| Formula | Symmetry | System | Theory | Result |
|---|---|---|---|---|
| Ba4N2FBr | R-3m | substitutional C impurity at the N site, substitution level 1/8 | r2SCAN+D3(BJ) | substitution energy 3.62 eV |
| ordered In0.875Ga0.125Se | R3m | freestanding sheet, 1 monolayer | PET-MAD-S 1.6+D3(BJ) (machine-learned potential) | cleavage energy 0.30 J/m2 |